{"formula": "diamond-cubic Ge", "sg": "Fd-3m", "case": "In on Ge's site next to a vacancy of Ge, at the measured lattice, charge 0, spin 1/2, about C2h symmetry, nucleus: Ge with 3 Ge at 2.46 to 2.50 Å and 1 In at 2.87 Å, with the most spin, mean of 2 alike", "xc": "hybrid DFT (HSE06)", "remark": "probably depends on the cell's size; sensitive to the k-mesh; rough, as it's sensitive to the k-mesh; the isotropic part lacks core polarization", "⁷³Ge principal hyperfine coupling constant of smallest magnitude [MHz]": -89.7, "germanium-73 hyperfine tensor eigenvalue with the middle absolute value [MHz]": -90.1, "principal ⁷³Ge HFCC of greatest magnitude [MHz]": -113}